With r²SCAN, we obtain for an atomically thin sheet of ScTeI an electron affinity of 4.35 eV. With LDA, we obtain for the (010) surface plane of Ga2O3 (Pbcn, No. 60) (film thickness 10.0 Å) an electron affinity of 5.96 eV. As measured, Ga2O3 (β) has an electron affinity of 4 eV (bulk). Calculations on an atomically thin sheet of CrOCl (Pmmn, No. 59) (1 layer thick) with HSE yield an electron affinity of 4.35 eV. With rSCAN, we obtain for the (010) surface plane of SnGeBi2Se5 (Cm, No. 8) (film thickness 11.6 Å) an electron affinity of 3.74 eV.